Simulation summary

| Crystal | Space group | System | Functional | Result |
|---|---|---|---|---|
| BaSrTi2O6 | Fm-3m | +0.5% uniaxial strain along [110] | DFT-r2SCAN | energy difference ΔE with respect to the unstrained lattice 0.250 meV atom⁻¹; uniaxial stress (tension positive) 1.487 GPa |
| Bi2TeI | R-3m | -2.4% biaxial strain parallel to (0001) | PBE+D3 | energy difference ΔE with respect to the unstrained lattice 6.993 meV atom⁻¹; mean biaxial stress (tension positive) -1.255 GPa |
| wurtzite ZnSe | P63mc | +1.6% uniaxial strain along [0001] | DFT-PBE | energy difference ΔE with respect to the unstrained lattice 1.740 meV atom⁻¹; uniaxial stress (tension positive) 1.540 GPa |
| AlCu2Ag2 | R3m | +1.6% biaxial (0001) strain at constant perpendicular cell length | PET-OMAD-S (machine-learned potential) | energy difference ΔE with respect to the unstrained lattice 6.105 meV atom⁻¹; mean biaxial stress (tension positive) 4.069 GPa |